DFT results

compound & symmetry & functional & result \\
\hline
Al2O3: α-Al2O3 with 1 C, 1 N and 1 O added, and 2 Al removed, in charge state −1, structure f7f6ba & - & r2SCAN meta-GGA & energy change from the start -2.23 eV \\
hexagonal Zr$_5$Ir$_3$B(10-10) surface & P6$_3$/mcm, no. 193 & r2SCAN meta-GGA & surface formation energy 2.08 J m⁻² \\
monoclinic Cs$_4$Zr$_6$SbTe$_{11}$(001) surface & Pm, no. 6 & r2SCAN meta-GGA & surface formation energy 0.22 J m⁻² \\
tetragonal EuIr$_2$Sb$_2$ & P4/nmm, no. 129 & r2SCAN meta-GGA & E$_f$ -0.62 eV per atom \\
CdCl2-type cadmium bromide(0001) surface & - & r²SCAN+rVV10 & VBM depth below vacuum 7.57 eV \\
orthorhombic gold monoselenide (AuSe) & Fmmm, no. 69 & r²SCAN+D4 & mass density 9.53 g/cm³; formation energy ΔE$_{cp}$ relative to the most competing phases -65 meV per atom; N(E$_F$) 0.10 per eV per atom \\
rhombohedral La$_2$PBr$_2$ & R-3m, no. 166 & vdW-DF3-opt2 & net spin moment 0.00 μ_B/atom \\
PbI2 & R3m & r²SCAN+rVV10 & net spin moment 0.00 μ_B/atom \\